Formula  Space group  System  expt.  Functional  Calculated bandgap energy [eV]
Cs2CdSn3Se8  P2_12_12_1  geometry from r2SCAN plus rVV10 nonlocal correlation  band gap 2.16 eV (orthorhombic)  mBJ  1.88
CoP3 skutterudite  -  -  band gap 0.43 eV (skutterudite, 298 K)  HSEsol  0.00